Computed values

[r²SCAN+rVV10] bare (110)-oriented tantalum surface, surface Ta atom (bonded to H and 10 Ta, and to 2 B of the adsorbate; level with the adsorbate-free surface's top heavy atom; one of 2 alike) beside reacted B2H6 (split into 2 × BH2 (on Ta) and 2 × H (on Ta)), surface coverage 0.81 nm⁻² (remark: other products may be lower): r(Ta-H) = 1.95 angstrom, shortest Ta-Ta bond distance = 2.80 angstrom, maximum bond distance r_max(Ta–Ta) = 3.36 angstrom, minimum Ta–B bond distance to the adsorbed species = 2.28 angstrom, distance from Ta to its farthest bonded B neighbour in the adsorbate = 2.46 angstrom
[HSE06 on r²SCAN+rVV10 geometries] layered hexagonal (held flat) GaN with Be on 16.7% of the cation sites and Ge on 16.7% of the cation sites, stress-free, one quasi-random Ga32Be8Ge8N48 cell (remark: not checked against measurements): E_VBM − E_VBM(wurtzite), aligned at the anions = 0.64 eV, E_CBM − E_CBM(wurtzite), aligned at the anions = -0.19 eV